| compound | symmetry | case | theory | remark | ω_max(Γ) [cm-1] |
|---|---|---|---|---|---|
| ZnInNO | Pmc21 | - | SevenNet-l3i5 (machine-learned potential) | without LO-TO splitting | 562 |
| InGaB2N4 | R3m | - | GGA-PBEsol | without LO-TO splitting | 1170 |
| Ag3Cl2At | Imm2, No. 44 | - | r²SCAN | without LO-TO splitting | 191 |
| AuIn3As2Te2 | P-4m2, No. 115 | under 2 GPa | GGA-PBEsol | without LO-TO splitting | 219 |
| Ga2Al2As3Sb | Cmm2, No. 35 | - | DFT-LDA | without LO-TO splitting | 362 |
| PbSnS2 | R-3m | +1.5% biaxial strain in the (0001) plane | r²SCAN | without LO-TO splitting | 226 |
| Al4N3P | Cm | +1.5% shear strain between [010] and [100] | HSE | without LO-TO splitting | 666 |
| Hf2CrIn | P4/mmm | +2.4% uniaxial strain along [100], other dimensions held | PET-OMat-S (machine-learned potential) | without LO-TO splitting | 190 |
| CaZn | Pm-3m, No. 221 | - | GGA-PBEsol | without LO-TO splitting | 166 |
| Pd2CoAu | P4/mmm, No. 123 | - | optB86b-vdW | without LO-TO splitting | 237 |
| KRhSe2 | R3m, No. 160 | ε_biax = +3% in the (0001) plane, all other strains zero | rev-vdW-DF2 | without LO-TO splitting | 215 |
| Ti2GaC | R3m, No. 160 | - | r²SCAN | without LO-TO splitting | 652 |